Simulation summary

Ru3CoRh2Al6 in Cmmm by DFT-r2SCAN -> average distance from Rh to its 8 nearest neighbors 2.577 Å
Al1 Fe1 Ir1 Nb1 (110) surface in F-43m, No. 216, slab thickness = 4.3 Å by DFT-PBEsol -> net magnetization 0.0 μB/atom
Au2InSn, (100) film, about 8 Å thick ({11-20} on the underlying hexagonal axes) by rVV10 -> calculated bandgap energy 0.0 eV
Ni2 Pt1 W1 (100) surface in I-4m2, No. 119, slab thickness = 3.6 Å by MACE-MPA-0 (machine-learned potential) -> γ_surf 2.3 J m⁻²
Cu1 Ni2 S5 Te1 in Cm, No. 8 by r2SCAN+D3(BJ) -> near-Fermi-level density of states (DOS, window half-width ≈ 0.4 eV) 0.523 states/eV per atom
Mg1 Ni5 in Cmmm, No. 65 by DFT-r2SCAN -> net magnetization 0.5 μB/atom
MnTiF6 in Fm-3m by MACE-MPA-0 (machine-learned potential) -> bulk modulus B 89 GPa
NaZnSb in P4/nmm, neutral Na interstitial, under -1.5% of biaxial strain in the (001) plane, 24-atom cell, from the pure elements by PET-OMAD-S (machine-learned potential) -> E_f 0.9 eV